Calculated properties

r2SCAN predicts that La2PtGe3 (Fmmm) has an absorption of a small sphere in water (400 to 700 nm) of 13 μm²/μm³ and an absorption of a small sphere in water (700 to 1350 nm) of 5.8 μm²/μm³.
r2SCAN gives TmOs2Si2 (I4/mmm) an absorption of a small sphere in water (400 to 700 nm) of 19 μm²/μm³ and an absorption of a small sphere in water (700 to 1350 nm) of 8.0 μm²/μm³.
r2SCAN predicts that HfCuGa (P63mc) has an absorption of a small sphere in water (400 to 700 nm) of 14 μm²/μm³ and an absorption of a small sphere in water (700 to 1350 nm) of 3.9 μm²/μm³.
r2SCAN gives Pt3Zn2Ga (P-3m1) an absorption of a small sphere in water (400 to 700 nm) of 27 μm²/μm³ and an absorption of a small sphere in water (700 to 1350 nm) of 4.2 μm²/μm³.
r2SCAN gives La2Pd5Cu2Ag (P4/mbm) an absorption of a small sphere in water (400 to 700 nm) of 14 μm²/μm³ and an absorption of a small sphere in water (700 to 1350 nm) of 5.3 μm²/μm³.
r2SCAN gives W2Rh5Pt (Amm2) an absorption of a small sphere in water (400 to 700 nm) of 5.5 μm²/μm³ and an absorption of a small sphere in water (700 to 1350 nm) of 2.7 μm²/μm³.
r2SCAN predicts that Mg2Pd6Cu (P42/mnm) has an absorption of a small sphere in water (400 to 700 nm) of 19 μm²/μm³ and an absorption of a small sphere in water (700 to 1350 nm) of 4.9 μm²/μm³.
r2SCAN predicts that Co4SnSb12 (Im-3) has an absorption of a small sphere in water (400 to 700 nm) of 7.3 μm²/μm³ and an absorption of a small sphere in water (700 to 1350 nm) of 2.6 μm²/μm³.
r2SCAN+rVV10 gives BaGa2Bi2 (I4/mmm) an absorption of a small sphere in water (400 to 700 nm) of 11 μm²/μm³ and an absorption of a small sphere in water (700 to 1350 nm) of 4.5 μm²/μm³.
r2SCAN predicts that Zr2Fe2Ga (P4/mbm) has an absorption of a small sphere in water (400 to 700 nm) of 13 μm²/μm³ and an absorption of a small sphere in water (700 to 1350 nm) of 4.8 μm²/μm³.
r2SCAN+rVV10 predicts that Cs2BH4 (P21/m) has an absorption of a small sphere in water (400 to 700 nm) of 6.8 μm²/μm³ and an absorption of a small sphere in water (700 to 1350 nm) of 20 μm²/μm³.
r2SCAN+rVV10 gives Ag5Br6 (C2/m) an absorption of a small sphere in water (400 to 700 nm) of 0.69 μm²/μm³ and an absorption of a small sphere in water (700 to 1350 nm) of 20 μm²/μm³.
r2SCAN predicts that Sc3Zr2Ag3 (Immm) has an absorption of a small sphere in water (400 to 700 nm) of 20 μm²/μm³ and an absorption of a small sphere in water (700 to 1350 nm) of 5.9 μm²/μm³.
r2SCAN gives YAuAl3 (Pnma) an absorption of a small sphere in water (400 to 700 nm) of 11 μm²/μm³ and an absorption of a small sphere in water (700 to 1350 nm) of 4.4 μm²/μm³.
r2SCAN gives BaAg2Au4 (I4/mmm) an absorption of a small sphere in water (400 to 700 nm) of 26 μm²/μm³ and an absorption of a small sphere in water (700 to 1350 nm) of 5.5 μm²/μm³.
r2SCAN gives BaZn5 (P6/mmm) an absorption of a small sphere in water (400 to 700 nm) of 11 μm²/μm³ and an absorption of a small sphere in water (700 to 1350 nm) of 4.5 μm²/μm³.
r2SCAN gives Pd4SnSe8 (F-43m) an absorption of a small sphere in water (400 to 700 nm) of 19 μm²/μm³ and an absorption of a small sphere in water (700 to 1350 nm) of 10 μm²/μm³.
r2SCAN gives Pd15CuZn4 (P4/mmm) an absorption of a small sphere in water (400 to 700 nm) of 18 μm²/μm³ and an absorption of a small sphere in water (700 to 1350 nm) of 4.3 μm²/μm³.
r2SCAN predicts that Zr6MoIr5 (Cmmm) has an absorption of a small sphere in water (400 to 700 nm) of 12 μm²/μm³ and an absorption of a small sphere in water (700 to 1350 nm) of 5.5 μm²/μm³.
r2SCAN gives Sr2Mg4Sn3Bi (P-4m2) an absorption of a small sphere in water (400 to 700 nm) of 9.4 μm²/μm³ and an absorption of a small sphere in water (700 to 1350 nm) of 7.6 μm²/μm³.
r2SCAN gives Cu5Au6Sb (P2/m) an absorption of a small sphere in water (400 to 700 nm) of 22 μm²/μm³ and an absorption of a small sphere in water (700 to 1350 nm) of 2.7 μm²/μm³.
r2SCAN predicts that CaMg3Ni2 (P6/mmm) has an absorption of a small sphere in water (400 to 700 nm) of 19 μm²/μm³ and an absorption of a small sphere in water (700 to 1350 nm) of 6.0 μm²/μm³.
r2SCAN predicts that Sc6ZrSn (P4/mmm) has an absorption of a small sphere in water (400 to 700 nm) of 20 μm²/μm³ and an absorption of a small sphere in water (700 to 1350 nm) of 5.5 μm²/μm³.
r2SCAN predicts that Sr3Sn2Si2 (Immm) has an absorption of a small sphere in water (400 to 700 nm) of 10 μm²/μm³ and an absorption of a small sphere in water (700 to 1350 nm) of 13 μm²/μm³.